Calculations on Si5C3 in I-42m, tetragonal with r²SCAN yield a formation enthalpy of 0.0 eV atom⁻¹. With HSE06, we obtain for ordered AlP0.4Sb0.6 in R3m, rhombohedral a formation enthalpy of -0.4 eV atom⁻¹. With PBEsol, we obtain for Sc4AsP2Te in Cmmm, orthorhombic a formation enthalpy of -1.4 eV atom⁻¹. Calculations on Ti2NbGa in Fm-3m with PET-OMat-S (machine-learned potential) yield a formation enthalpy of -0.3 eV atom⁻¹. With BEEF-vdW, we obtain for AgLa3N3 in P4/mmm, tetragonal a formation enthalpy of -1.1 eV atom⁻¹. With LDA, we obtain for InGa3PAs3 in P3m1 (remark: doubtful: it includes the strain energy of another functional's geometry) a formation enthalpy of -0.3 eV atom⁻¹. Calculations on CuPdV2S4 in P-3m1, trigonal with TM (remark: doubtful: it includes the strain energy of another functional's geometry) yield a formation enthalpy of -0.7 eV atom⁻¹. With r2SCAN+D3(BJ), we obtain for PtTiNbSe6 in P3m1, trigonal a formation enthalpy of -0.9 eV atom⁻¹. With PBEsol+D3(BJ), we obtain for Na5PS in P4/mmm, tetragonal a formation enthalpy of -0.7 eV atom⁻¹. With r²SCAN, we obtain for Zn4Au2PtRh5 in I4/mmm, tetragonal a formation enthalpy of -0.2 eV atom⁻¹. Calculations on PdRb2SeS in C2/m, monoclinic with AM05 yield a formation enthalpy of -0.8 eV atom⁻¹. Calculations on Al2RuNi in I-4m2, tetragonal with r²SCAN yield a formation enthalpy of -0.5 eV atom⁻¹. Calculations on Sc3InBN5 in Imm2 with r²SCAN yield a formation enthalpy of -0.9 eV atom⁻¹. Calculations on Zr3TiP2S4 in Pm with r2SCAN+rVV10 (remark: doubtful: it includes the strain energy of another functional's geometry) yield a formation enthalpy of -1.6 eV atom⁻¹. Calculations on TlHg2CuTe4 in Cm, monoclinic with r2SCAN+SOC yield a formation enthalpy of -0.2 eV atom⁻¹. Calculations on Pt2Nb in I4/mmm, tetragonal with LDA yield a formation enthalpy of -0.7 eV atom⁻¹.